{"formula": "In6Se3Te2S", "sg": "Cm", "xc": "PBE+D3(BJ)", "ΔEf [eV/atom]": -0.42}
{"formula": "Mn₄Cu(10-11)", "sg": "No. 166", "case": "d_slab = 4.2 Å", "xc": "DFT (r2SCAN)", "remark": "doubtful", "DOS within ~0.2 eV of EF [states/eV per atom]": 1.224}